vdW-DF2 gives the (11-20) surface of Ga4 Ni3 Sr3 (No. 160) (film thickness 20.5 Å) an electron work function of 3.30 eV.

vdW-DF2 gives the (0001) surface of TaMo6 (R-3m) (6.4 Å film) an electron work function of 4.33 eV.

TM gives a (110) film of MoP (about 8 Å thick, with N for the outermost P) an electron work function of 3.86 eV.

GGA-PBEsol gives the (010) surface of BaAg2InSn (Imm2) (9.6 Å film) an electron work function of 3.40 eV.

HSE12 predicts that the (100) surface of ScRhAu2 (I4/mmm) (5.8 Å film) has an electron work function of 4.39 eV.

DFT-LDA gives a (001) slab of Pd4 W1 (thickness of about 8 Å, with substitution of the outermost Pd by Ni) an electron work function of 4.99 eV.

HSE gives a (100) slab of Ag1 Au1 Sc1 (thickness of about 9 Å, with substitution of the outermost Ag by Pd) an electron work function of 3.90 eV.

mBEEF gives the (110) surface of Hf2 Ni1 Zr1 (No. 123) (film thickness 11.2 Å) an electron work function of 3.73 eV.

BEEF-vdW gives the (110) surface of V5WRu4 (P4/mmm) (6.3 Å film) an electron work function of 4.86 eV.

r2SCAN+SOC predicts that the (100) surface of Mo2 Ta5 (No. 139) (film thickness 8.1 Å) has an electron work function of 3.84 eV.

r²SCAN predicts that the (100) surface of Mg1 Nb2 S4 (No. 58) (film thickness 11.5 Å) has an electron work function of 4.63 eV.

r²SCAN predicts that the (010) surface of Au1 In1 Sr1 (No. 62) (film thickness 7.1 Å) has an electron work function of 3.22 eV.

WC predicts that the (001) surface of Cu4 Ni4 Rh1 (No. 139) (film thickness 3.5 Å) has an electron work function of 4.83 eV.

GGA-PBEsol predicts that the (100) surface of Co1 Hf1 Pt2 (No. 139) (film thickness 7.8 Å) has an electron work function of 4.55 eV.

GGA-PBEsol gives the (100) surface of Sb2 Sr1 Zn1 (No. 139) (film thickness 10.9 Å) an electron work function of 3.90 eV.

DFT-LDA gives the (10-10) surface of YbZnPb (P63mc) (8.1 Å film) an electron work function of 4.32 eV.